gas-phase dissociative ionization e⁻ + tBuBr → CH3CBr(CH2)CH3 + H⁺ + 2 e⁻, parent molecule: tert-butyl bromide
functional: PBE0-D3(BJ)//ωB97X-D3(BJ)
0 K thermochemical limit for the reaction: 17.70 eV

gas-phase EI fragmentation ZnCl₂(CO) + e⁻ → [ZnCl(CO)]⁺ + Cl + 2e⁻
functional: ωB97M-V//ωB97X-D3(BJ)
remark: not checked against measurements
0 K thermochemical limit for the reaction: 11.62 eV

gas-phase dissociative electron attachment e⁻ + SeMe(SH) → SeMe⁻ + SH
functional: r²SCAN-D4//ωB97X-D3(BJ)
remark: not checked against measurements
0 K thermochemical limit for the reaction: 0.72 eV

gas-phase dissociative ionization e⁻ + Mo(NCMe) → Mo⁺ + MeCN + 2 e⁻, NCMe: acetonitrile
functional: CCSD(T)//ωB97X-D3(BJ)
remark: not checked against measurements
0 K thermochemical limit for the reaction: 7.69 eV

the gas-phase dissociative electron attachment e⁻ + InCl2(dmp) → InCl(dmp)⁻ + Cl, dmp: 3-dimethylaminopropyl
functional: B2GP-PLYP-D3(BJ)//ωB97X-D3(BJ)
remark: not checked against measurements
0 K thermochemical limit for the reaction: 2.56 eV

the gas-phase dissociative electron attachment e⁻ + GeF(NH2)2 → GeF(NH2)⁻ + NH2
functional: B2GP-PLYP-D3(BJ)//ωB97X-D3(BJ)
remark: not checked against measurements
0 K thermochemical limit for the reaction: 1.27 eV

electron-induced dipolar dissociation of gaseous SiF₃ into F⁻ and SiF₂⁺
functional: r²SCAN-D4//ωB97X-D3(BJ)
remark: not checked against measurements
0 K thermochemical limit for the reaction: 11.94 eV

gas-phase dissociative electron attachment e⁻ + IMe → C5H7N2 (SMILES [CH2]n1[c-][n+](C)cc1) + H⁻, parent molecule: 1,3-dimethylimidazol-2-ylidene
functional: CCSD(T)//ωB97X-D3(BJ)
remark: not checked against measurements
0 K thermochemical limit for the reaction: 3.34 eV